Simulation summary

Crystal; Symmetry; System; Functional; Remark; Result
Cl atom transfer from adsorbed SiClI3 to the Si-terminated (112) surface of tetragonal MoSi2, leaving SiI3*; -; -; harmonic transition-state theory on RPBE//rev-vdW-DF2; "an adsorbate has partly split; the barrier may be far too high, as the path may not begin at the reactant's lowest pose; DFT didn't follow the whole path; an earlier saddle may be higher"; "log10 of the forward rate constant in s⁻¹ (200 °C) 4.0; log10 of the forward rate constant in s⁻¹ (300 °C) 5.4; log10 of the forward rate constant in s⁻¹ (400 °C) 6.4"
ZrPtGe; #62; r2SCAN cell and atomic positions, with c > a > b; PBEsol + Boltzmann transport with a constant mean free path; "not checked against measurements; its Fermi surface is small, so slight doping could change this greatly"; "transverse orbital magnetoresistance Δρ/ρ (averaged over three axes, with field times mean free path at 100 T nm) 4.6 %; transverse orbital magnetoresistance Δρ/ρ (averaged over three axes, with field times mean free path at 1000 T nm) 160 %; longitudinal orbital magnetoresistance Δρ/ρ (averaged over three axes, with field times mean free path at 100 T nm) 0.96 %; longitudinal orbital magnetoresistance Δρ/ρ (averaged over three axes, with field times mean free path at 1000 T nm) 15 %"
gas-phase reaction Rh(C2H4)2Cp → Rh(C2H4)2 + Cp; -; -; ωB97M-V//PBE0-D3(BJ); "not checked against measurements; unsure, as CCSD(T) disagrees"; reaction enthalpy at 298 K 328.4 kJ/mol
dissociative electron ionisation of an isolated TaH2Cl3 molecule giving neutral TaH2Cl2, Cl⁺ and 2 outgoing electrons; -; -; CCSD(T)//ωB97X-D3(BJ); not checked against measurements; thermochemical threshold energy at 0 K 17.04 eV
c-silicon; -; substitutional palladium, charge -1, spin 1/2, about C1 symmetry, nucleus: Pd with 4 Si at 2.31 to 2.36 Å, part of the defect and with the most spin; DD-PBE0 on HSE06 geometries; "transition-metal guests' couplings missed their lab check; not the lowest state that a search found; the ground state is unsure; the orbital term is left out, and may be large"; axial ¹⁰⁵Pd hyperfine coupling b (A∥ = a + 2b) -19.6 MHz
gaseous Ti(CH2SiMe3)Cl3; -; name: trichloro(trimethylsilylmethyl)titanium; PBE0-D3(BJ)//ωB97X-D3(BJ); not checked against measurements; "vertical ionization energy 9.67 eV; vertical electron affinity 1.72 eV; adiabatic electron affinity 2.29 eV; anion vertical detachment energy 2.74 eV"
clean copper (111) surface; -; "RuO4 adsorbed on a full inhibitor layer of 2,2,6,6-tetramethyl-3,5-heptanedione (enol) (bound by Hthd → C11H19O2* + ½ H2; 1.3 per nm²), simulation cell cross-section 1.48 nm²"; r2SCAN+rVV10; the inhibitors move aside, over an unknown barrier; "shortest distance from the molecule's O to the surface's Cu 1.96 Å; height of the precursor's Ru above the undisturbed layer's top heavy atom -2.8 Å; net Bader charge of the adsorbed molecule -2.12 e"
ordered Hf0.5Zr0.5O2; #7; nitrogen interstitial, ordered alloy, ground-state structure in each charge state; HSE06; "the supercell may bias an open shell's anisotropy; not checked against measurements"; "change in formation energy at a hydrostatic volume change of -1.5% (charge 0) 151 meV; change in formation energy at a hydrostatic volume change of +1.5% (charge 0) -150 meV; change in formation energy at -2% biaxial strain in the (001) plane (charge 0) 131 meV; change in formation energy at +2% biaxial strain in the (001) plane (charge 0) -123 meV; change in formation energy at -1% strain under uniaxial stress along [100] (charge 0) 33 meV; change in formation energy at +1% strain under uniaxial stress along [100] (charge 0) -33 meV"